[r2SCAN+rVV10, harmonic] ScCo2Si2 [I4/mmm, no. 139], element: Sc: single-axis r.m.s. atomic displacement √⟨u²⟩ of Sc at T = 298 K (r2SCAN meta-GGA) = 0.074 Å